When wurtzite-structure GaN containing 4.17 at.% lithium and 4.17 at.% phosphorus relative to total cations (zero stress, one Ga₄₄Li₂P₂N₄₈ special quasirandom structure (SQS)) is calculated with r2SCAN+rVV10, the density is 5.902 g/cm³, the effective polar phonon frequency (perpendicular to c) is 539 cm-1 and the effective polar phonon frequency (along c) is 520 cm-1. When Ge-doped t-ZrO₂ (P42/nmc, 18.8% Ge on cation sites) (zero stress, one Zr₂₆Ge₆O₆₄ special quasirandom structure (SQS)) is calculated with r2SCAN+rVV10, the density is 6.020 g/cm³ and the effective polar phonon frequency is 263 cm-1.